First-principles data

crystal  space group  case  measured  method  remark  result
Bi2Sb4SeTe8  P3m1  neutral Bi-on-Te antisite (site 3 of 8), 45-atom cell, from the pure elements  -  HSE06+D3(BJ)  doubtful: it includes the strain energy of another functional's geometry  formation energy 1.4 eV
Cs₂AgNbSe₄  Fddd  substitutional W impurity at the Nb site (W_Nb), 1 in 4  -  r²SCAN+D3(BJ)-ATM  -  total spin moment per cell 1 μB; largest atomic spin magnetic moment 0.613 μB
Hf₂TiAl₃  P6₃/mmc  -  -  MACE-MPA-0 (machine-learned potential)  -  lowest zone-centre optic mode frequency (negative when imaginary) 68.70 1/cm
MgLa₂Pd₃As₄  P-4m2  neutral La monovacancy (V_La), 40-atom cell  -  r2SCAN  -  average outward displacement of the defect's nearest neighbors -0.006 Å; maximum host-atom displacement 0.243 Å
CaPt3B  P-6m2  C substituting for B, 1 in 6  -  PBEsol  -  density of states N(E) averaged over approximately EF ± 0.4 eV 0.247 states/eV per atom
Mg₄ZnIn₅(101) slab  P4/mmm  9.4 Å film  -  HISS  -  computed band gap 0.0 eV
L12 Cu₃Zn(111) slab  -  4.2 Å film  -  HSE06  doubtful: the k-mesh, or the interpolation on it, may be too coarse  density of states N(E) averaged over approximately EF ± 0.2 eV 0.286 states/eV per atom
Cu₂₁Si₂Ge  Immm  -  -  HSE06  -  density of states N(E) averaged over approximately EF ± 0.4 eV 0.202 states/eV per atom; enthalpy of mixing ΔH_mix from the Fm-3m end members Cu₇Si and Cu₇Ge -0.458 meV/atom
MnFe₂B(100) slab  I-4  8.3 Å film  -  HSE06  -  magnetic moment 2.3 μB/atom
HfP₂O₆ClF  P3m1  -  -  SCAN+rVV10  -  cell volume per atom 15 Å3/atom
SrCo2GeP  I4mm  -  -  HSE06  doubtful: it includes the strain energy of another functional's geometry  heat of formation -0.4 eV/atom
Cd₆SSe₂Te₃  C222  substitutional Sb impurity at the Se site (Sb_Se), 1 in 4  -  HSE06  doubtful  total spin moment per cell 1 μB
MgAgInSe₂S  Cm  -  -  r2SCAN  -  heat of formation -0.8 eV/atom
MnCu₃Al₄  P4/mmm  neutral Al monovacancy (V_Al) (14-fold site), 32-atom cell  -  PBEsol  -  density of states N(E) averaged over approximately EF ± 0.4 eV 0.401 states/eV per atom; spin polarization near EF -17.16 %; total spin moment per cell 7.793 μB; largest atomic spin magnetic moment 2.000 μB
Mn₃Si  R-3m  -  Mn3Si (D0_3, Fm-3m): ordered moment 0.19 μB (for Mn, 4.2 K, B/D sites)  HSE06  -  density of states N(E) averaged over approximately EF ± 0.4 eV 0.583 states/eV per atom; spin polarization near EF -52.83 %; largest atomic spin magnetic moment 4.292 μB
CdHgSTe  Pm  neutral Hg on the Cd site (Hg_Cd) (next to 2 S and 2 Te), 24-atom cell, from the pure elements  -  r2SCAN  -  formation energy 0.9 eV
Y4SeS2  R-3m  (10-11) surface, 16.6 Å film  -  r2SCAN  -  density of states N(E) averaged over approximately EF ± 0.2 eV 0.581 states/eV per atom
VMnCoSi(110) slab  F-43m  5.9 Å film  -  optPBE-vdW  -  density of states N(E) averaged over approximately EF ± 0.2 eV 0.856 states/eV per atom; spin polarization near EF -5.03 %; largest atomic spin magnetic moment 0.496 μB
PdAuSn₆Sb₂(100) slab  C2  5.8 Å film  -  PBEsol  -  density of states N(E) averaged over approximately EF ± 0.2 eV 0.472 states/eV per atom
AcScTeO6  P312  (11-20) surface, 8.0 Å film  -  EV93  -  conduction band minimum below the vacuum level 3.5 eV
Ti₅Zn₂Ga₅  C2/m  substitutional Ta impurity at the Ti site (Ta_Ti) (next to 6 Ga, 2 Ti and 4 Zn), 6.67% Ta  -  HSE06  -  density of states N(E) averaged over approximately EF ± 0.4 eV 0.390 states/eV per atom
CaMg₂Ti₂O₇  Imm2  neutral O monovacancy (V_O) (site 4 of 4), 24-atom cell  -  r2SCAN  -  maximum host-atom displacement 0.887 Å
ZrNb₅N₆  P-6m2  -  -  r²SCAN+SOC  -  density of states N(E) averaged over approximately EF ± 0.4 eV 0.237 states/eV per atom
TiAg₄  C2/m  substitutional Sc impurity at the Ti site (Sc_Ti), 1 in 6  -  r2SCAN  -  density of states N(E) averaged over approximately EF ± 0.4 eV 0.567 states/eV per atom